First-principles data

surface step ScI* + H* → Sc* + HI* on Al3Sc(111) terminated by both Al and Sc; RPBE//rev-vdW-DF2 (remark: no saddle, and the path may rise further; the top lies below the separated reactants or products); energy barrier of the proposed pathway from the isolated adsorbed reactants 2.48 eV
fluorinated bixbyite Y2O3(111) with 9.3 F/nm², etch step *YF3 + HCl(g) → *YF3-Cl + H (on 1 O) (HCl splitting its H-Cl bond), 1.94 nm² cell; r²SCAN+rVV10 (remark: the surface has many forms, and lower ones may exist); zero-point vibrational energy correction to the reaction energy, separated reactants to product 0.16 eV
wurtzite Al0.67Sc0.33N with B on 12.5% of the cation sites, stress-free, one quasi-random Al26Sc16B6N48 cell; HSE06 (remark: this method missed its lab check); calculated bandgap (counting any defect levels) 3.45 eV
vacancy-compensated Ca-doped Pca2₁ Hf0.5Zr0.5O2, Ca on 3.12% of cation sites and vacancies on 1.56% of O sites, (001) film at -1% biaxial strain, one quasi-random Zr16Hf15CaO63 cell, uniform polarization reversal through the tetragonal structure; PBEsol (remark: not checked against measurements); ferroelectric switching barrier 47.6 meV per formula unit; E_reversed − E_initial (dopants fixed in place) 17.6 meV per formula unit; half the switched polarization along c 52.3 μC/cm²
amorphous In-Ga-Zn-O (In:Ga:Zn = 3:1:2), In atom (bonded to 4 O; to 5 O without the defect; 3.52 Å from the defect) at an O vacancy (charge +2; the missing O was bonded to 2 In and 1 Ga; nearest metals Ga at 2.4 Å, In at 2.6 Å, Ga at 3.2 Å, In at 3.3 Å and Zn at 3.4 Å); r²SCAN (remark: not checked against measurements; a learned potential made the glass; without the cell's charged background, about 0.2 eV higher per unit of positive charge; with the core hole its sign may differ); initial-state indium 1s core-electron binding energy minus its mean value in the film without defects 0.51 eV; initial-state In 1s core-level binding energy shift relative to the same atom in the defect-free structure 0.32 eV
the aqueous cleavage of the Si-O bond of Si(OH)2-O in the ring Si(OH)2O(Si(OH)2O) (a cluster model of strained SiO2) by water, 3 further explicit waters, in pure water, associative path; ωB97M-V/SMD//B3LYP-D4 (remark: this method missed its lab check); electronic energy of the post-reaction complex with respect to the separated reactants -140.0 kJ mol⁻¹
the gas-phase dissociation ZnCl(OMe) → Zn(OMe) + Cl; r²SCAN-D4//ωB97X-D3(BJ) (remark: not checked against measurements); dissociation energy at 0 K 4.41 eV
low-density amorphous structure of InGaZnO4 at 5.24 grams per cubic centimetre, In atom (bonded to 6 O; to 5 O without the defect; 2.67 Å from the defect) at an O vacancy holding two H (charge +2; as one H on metal and a hydroxyl; the missing O was bonded to 1 In, 1 Ga and 1 Zn; nearest metals Ga at 1.6 Å, Zn at 2.0 Å, Zn at 3.0 Å, In at 3.0 Å and In at 3.6 Å); HSE06 on r²SCAN geometries (remark: such values missed their lab check, which had only other elements; a learned potential made the glass; the sign means little, as η is near 1); ¹¹⁵In NQCC (C_Q) 192 MHz
amorphous indium-zinc oxide (2:1 In:Zn), In atom (bonded to 5 O at 2.09 to 2.29 Å), defect-free, quenched sample 2; HSE06 on r²SCAN geometries (remark: such values missed their lab check, which had only other elements; a learned potential made the glass); ¹¹⁵In NQCC (C_Q) -117 MHz
amorphous gallium-zinc oxide (1:1 Ga:Zn), O atom (neighbours Ga at 1.86 Å (which has 4 O), Ga at 1.94 Å (3 O), Zn at 1.94 Å (4 O); 3.08 Å from the defect) at an O vacancy (charge 0; the missing O was bonded to 1 Ga and 2 Zn; nearest metals Ga at 1.4 Å, Zn at 1.6 Å, Zn at 2.2 Å, Ga at 3.1 Å and Ga at 3.5 Å); HSE06 ΔSCF on r²SCAN geometries (remark: not checked against measurements; a learned potential made the glass); O 1s chemical shift in binding energy, referenced to the average of all O sites in the defect-free film -0.09 eV
thermal ALD of Mo on Mo(110) using MoO2I2 and SiH(CH3)3, doses: 10 Pa for 2 s then 100 Pa for 10 s, with 5 s purges; a mean-field microkinetic model on optB88-vdW//rev-vdW-DF2 (worse than guessing on published processes) (remark: this model missed its lab check; some by-products' volatility is assumed; saturation is unsure, as dense layers rebuild the surface; no growth of Mo, with solid C favoured; that may be false, as this functional puts deposition too far uphill); net GPC (Mo, 100 °C) 0.00 atoms/nm²; net GPC (Mo, 200 °C) 0.00 atoms/nm²; net GPC (Mo, 300 °C) 0.00 atoms/nm²
gas-phase dissociative electron attachment e⁻ + BMe2(NEt2) → BMe(NEt2) + CH3⁻; r²SCAN-D4//ωB97X-D3(BJ) (remark: not checked against measurements); 0 K thermochemical threshold energy 4.13 eV
a free-standing (001) film of 6 cation layers cut from polar orthorhombic (Pca21) HfO2, polar axis c, 1×2 cell, with 2 × (OH⁻ added on the positive face and H⁺ added on the negative face), doped with 1 La for Hf and 1 interstitial H per 52 Å² cell, dopants in the outermost cation layer at the polarization's positive face; r²SCAN+rVV10 (remark: not checked against measurements; includes a lasting rearrangement of the host); dopant solution energy (H2O and hexagonal La2O3 consumed, monoclinic HfO2 formed) -1.992 eV per La
e + FeCl2(CO) → Cl + FeCl(CO)+ + 2e (dissociative ionization, gas phase); PBE0-D3(BJ)//ωB97X-D3(BJ) (remark: not checked against measurements); 0 K thermochemical threshold energy 11.73 eV
Ga vacancy containing 3 extra H near the interface of an amorphous Al2O3 film on amorphous InGaZnO4, 0.4 Å into the amorphous InGaZnO4 from interface 1; HISS (remark: one site in one model; shallow levels aren't counted; includes a wider rearrangement of the stack); lowest-formation-energy charge state with the Fermi level at the valence band edge of amorphous InGaZnO4 4 e; q at EF = E_CBM of amorphous InGaZnO4 0.00 e
Ru(0001) with one hcp-bound O atom per four top-layer Ru atoms (2×2 periodicity), F atom (bonded to Hf; one of 2 alike) of intact adsorbed HfF4, coverage 0.99 per nm²; r²SCAN ΔSCF on r²SCAN+rVV10 geometries (remark: not checked against measurements); F 1s XPS chemical shift referenced to F bonded to Hf in the free HfF4 molecule after addition of the adsorbate-free surface's work function -3.15 eV; initial-state component of the F 1s binding energy shift with respect to F bound to Hf in gaseous HfF4, vacuum-referenced by adding the adsorbate-free surface's work function -0.89 eV; final-state contribution to the F 1s core-level shift relative to F bonded to Hf in gas-phase HfF4, with the work function of the adsorbate-free surface added -2.26 eV